First-principles data

rev-vdW-DF2 gives N₂O on acac-precovered Ir(111) (3.1 acac/nm²) (1.61 nm² cell, acac: acetylacetonate) (remark: an adsorbed state may be short-lived; the layer has a lower arrangement that the search missed; the search may have missed a lower arrangement of the layer) a shortest N–Ir bond length between adsorbate and surface of 2.00 Å, a shortest O–Ir bond length between adsorbate and surface of 2.06 Å, a N-N bond length of the adsorbed species of 1.21 Å and a nitrogen–oxygen bond length in the adsorbate of 1.39 Å.